{"formula": "Ga/Nb co-substituted Pca2₁ Hf0.5Zr0.5O2 (Ga on 12.5% of cation sites, Nb on 12.5% of cation sites)", "case": "unstressed, one Hf12Zr12Ga4Nb4O64 special quasi-random structure, single-domain, long axis labelled 1, positive 3 along the polarization relative to the fluorite parent phase", "xc": "r2SCAN+rVV10", "remark": "functionals disagree widely", "clamped-ion piezoelectric constant e33 [C/m²]": 0.59, "internal-strain part of the piezoelectric constant e33 [C/m²]": -2.69}
{"formula": "α-cristobalite SiO2(101) with 4.9 single silanols per nm²", "case": "band of the skeletal bend at Hf bonded to three N and two O (mixed with the skeletal bend at N bonded to two C and Hf; torsion of CH3 bonded to N; one mode per cell) at the reacting site after the step O-H* + Hf(NEtMe)4 → O-Hf(NEtMe)3* + HNEtMe, 1.6 nm² cell", "xc": "rev-vdW-DF2", "remark": "such values missed their lab check in r2SCAN+rVV10; the product may have lower forms; less sure, as it couples to atoms that were held", "harmonic wavenumber [cm-1]": 305}